{"formula": "ordered Mg0.75Zn0.25O", "sg": "No. 215", "case": "Ga incorporated on the Zn sublattice, substitution level 1/4", "xc": "HSE", "theoretical width of the largest electronic gap close to EF [eV]": 4.013, "theoretical HOMO-LUMO gap [eV]": 0.000}
{"formula": "ordered Ba1.5Sr1.5Mg", "sg": "No. 12", "xc": "PET-MAD-S 1.6 (machine-learned potential)", "atomic volume [A^3/atom]": 50.4}
{"formula": "Sr2SeH2", "sg": "No. 12", "xc": "PET-OMat-S (machine-learned potential)", "atomic volume [A^3/atom]": 20.5}
{"formula": "Cu4Cd2Si2Te3S5", "sg": "No. 6", "xc": "SevenNet-l3i5+D3(BJ) (machine-learned potential)", "vt (polycrystal) [km/s]": 1.805, "elastic Debye temperature θD [K]": 217.6}
{"formula": "GaAlNP", "sg": "No. 8", "case": "neutral Ga-site vacancy (next to 2 N), 36-atom simulation cell", "xc": "r²SCAN", "largest host-atom relaxation distance [Å]": 0.642}
{"formula": "Ca2Pt3Sb", "sg": "No. 166", "case": "neutral antisite Ca on the Sb sublattice, 24-atom simulation cell", "xc": "r²SCAN", "average displacement of first-nearest-neighbor atoms away from the defect site [Å]": 0.030, "largest host-atom relaxation distance [Å]": 0.056}
{"formula": "copper germanium selenide (Cu2GeSe3)", "sg": "No. 157", "case": "neutral Se-site vacancy (next to 2 Cu and 2 Ge), 36-atom supercell, elemental reference states", "xc": "GGA-PBEsol", "ΔEf [eV]": 0.67}
{"formula": "CaAgAsO4", "sg": "No. 63", "case": "neutral antisite As on the Ag sublattice, 28-atom simulation cell", "xc": "RS-DDH", "theoretical width of the largest electronic gap close to EF [eV]": 3.018, "theoretical HOMO-LUMO gap [eV]": 3.018, "total spin moment per cell [Bohr magnetons]": 2, "largest local spin magnetic moment μ_spin [Bohr magnetons]": 0.708}
{"formula": "Y2Ni2Se(11-20) surface", "sg": "No. 166", "case": "7.8 Å thick film", "xc": "HSE", "magnetic moment [Bohr magnetons per atom]": 0.17}
{"formula": "Ti5Sn3", "sg": "No. 193", "case": "Be incorporated on the Sn sublattice, substitution level 1/12", "xc": "HSE", "substitution energy [eV]": 1.08}
{"formula": "In2Al2PAs3", "sg": "No. 38", "case": "Sn incorporated on the As sublattice (site 1 of 2), substitution level 1/12", "xc": "PET-OMat-S (machine-learned potential)", "substitution energy [eV]": 1.68}
{"formula": "LaIr3Ni2", "sg": "No. 191", "case": "Co incorporated on the Ni sublattice, substitution level 1/12", "xc": "GGA-PBEsol", "substitution energy [eV]": 0.42}
{"formula": "Ti3NbC2N2", "sg": "Pm", "case": "neutral Nb-on-Ti antisite (site 2 of 4), 32-atom cell", "xc": "GGA-PBEsol", "DOS near EF (about ±0.4 eV) [states/eV per atom]": 0.349}
{"formula": "scandium monoselenide (ScSe)", "sg": "No. 194", "case": "I incorporated on the Se sublattice (site 1 of 2), substitution level 1/16", "xc": "r²SCAN", "DOS near EF (about ±0.4 eV) [states/eV per atom]": 0.551}
{"formula": "chromium thiochloride (CrSCl)", "sg": "No. 59", "case": "neutral S interstitial, 24-atom simulation cell", "xc": "vdW-DF2", "total spin moment per cell [Bohr magnetons]": 24, "largest local spin magnetic moment μ_spin [Bohr magnetons]": 2.896}
{"formula": "IrSnSe4", "sg": "No. 12", "case": "two-dimensional structure, 1-layer", "xc": "HSE06+D3(BJ)", "work function [eV]": 6.18}
{"formula": "Nb2IrPd", "case": "(110)-oriented film, film thickness ~8 Å", "xc": "TM", "work function [eV]": 4.25}
{"formula": "Al5PAsSb3", "sg": "No. 160", "xc": "TPSS", "hole eff. mass (directional harmonic avg.) [m_0]": 0.244}
{"formula": "MgCdZn6S8", "sg": "No. 111", "xc": "GGA-PBEsol", "theoretical width of the largest electronic gap close to EF [eV]": 1.989, "theoretical HOMO-LUMO gap [eV]": 1.989}
{"formula": "V2Ir3Zn", "sg": "P4/mmm", "case": "(101) surface, 10.7 Å film", "xc": "rVV10", "work function [eV]": 4.68}
{"formula": "germanium(II) sulfide (GeS)", "case": "two-dimensional structure", "xc": "r²SCAN", "length of lattice vector a [Å]": 3.456, "geometric thickness (center to center of the outermost atoms) [Å]": 1.339}
{"formula": "yttrium indate (YInO3)", "sg": "No. 185", "case": "W incorporated on the In sublattice, substitution level 1/6", "xc": "r²SCAN", "substitution energy [eV]": 1.10}
{"formula": "B20 nickel monosilicide", "case": "Ru incorporated on the Si sublattice, substitution level 1/16", "xc": "rev-vdW-DF2", "DOS near EF (about ±0.4 eV) [states/eV per atom]": 0.371}
{"formula": "Y2OS2", "sg": "No. 14", "case": "Se incorporated on the S sublattice (5-fold site), substitution level 1/16", "xc": "DD-RSH-CAM", "theoretical width of the largest electronic gap close to EF [eV]": 4.080, "theoretical HOMO-LUMO gap [eV]": 4.080}
{"formula": "Cd2HgS3", "sg": "No. 36", "xc": "HSE", "length of lattice vector a [Å]": 12.52, "b [Å]": 7.231, "c [Å]": 6.800, "ρ [g/cm³]": 5.626, "average nearest-neighbor distance [Å]": 2.550, "average bond length from Cd to its 4 closest atoms [Å]": 2.549}
{"formula": "Hf3CoGe2", "sg": "No. 62", "xc": "PET-OMat-S (machine-learned potential)", "compression modulus [GPa]": 140}
{"formula": "InGa4Al(010) surface", "sg": "No. 12", "case": "9.6 Å thick film", "xc": "r²SCAN", "work function [eV]": 4.36}
{"formula": "MnSn4Te5", "sg": "No. 79", "case": "neutral Te-site vacancy (next to 2 Mn and 4 Sn), 30-atom simulation cell", "xc": "GGA-PBEsol", "remark": "not the ground state; doubtful: the moment doesn't fit the electron count, so bands are partly filled on this k-mesh", "theoretical HOMO-LUMO gap [eV]": 0.000}
{"formula": "TaPt8(001) surface", "sg": "No. 139", "case": "5.9 Å thick film", "xc": "HISS", "work function [eV]": 5.38}
{"formula": "LaAuS2", "sg": "R-3m", "xc": "HSE", "theoretical width of the largest electronic gap close to EF [eV]": 3.326, "theoretical HOMO-LUMO gap [eV]": 3.326}
{"formula": "Mg2NbPd3(110) surface", "sg": "No. 123", "case": "6.2 Å thick film", "xc": "r²SCAN", "average nearest-neighbor distance [Å]": 2.697, "geometric slab thickness excluding atomic radii [Å]": 4.619, "shortest interatomic distance [Å]": 2.658}
{"formula": "Ga4NPAs2(100) surface", "sg": "No. 121", "case": "5.3 Å thick film", "xc": "PET-OMat-S (machine-learned potential)", "specific surface energy [J/m^2]": 0.82}